* NaLuTe2 (space group R-3m): DFT (r2SCAN) hole mass (harmonic mean over directions) 0.327 m_e
* BaHfSb2O8 (space group P-3m1): AM05 (remark: doubtful: it includes the strain energy of another functional's geometry) energy of formation -1.99 eV per atom
* PbSnTe2 (space group Pmmm): hybrid DFT (HSE06) energy of formation -0.37 eV per atom
* HgSe2 (space group Fm-3m), at the lattice parameters of ZnSe2: DFT (r2SCAN) calculated band gap 0.00 eV
* Sr3Au2Zn2As4 (space group P-3m1): DFT (r2SCAN) density of states within about 0.4 eV of the Fermi level 0.065 states/eV per atom
* La2Ru2Al2C (space group C2/m): DFT (r2SCAN) density of states within about 0.2 eV of the Fermi level 0.538 states/eV per atom
* Mg6Te5Se (space group C2/m): DFT (r2SCAN) bulk modulus 52 GPa
* TiMoNbO6 (space group P-31c): DFT (PBEsol) (remark: not the ground state) volume 10.9 Å³ per atom
* α-Sr2VO4 (space group I4/mmm): DFT (r2SCAN) energy of formation -3.08 eV per atom
* Lu2GaSi2 (space group Immm): DFT (PBEsol) volume 18.5 Å³ per atom
* rubidium silicofluoride (space group Fm-3m): GW (G0W0 from PBE) calculated smallest direct gap 11.45 eV
* Fe2Pd9Bi (space group P4/mmm): DFT (PBEsol) volume 15.0 Å³ per atom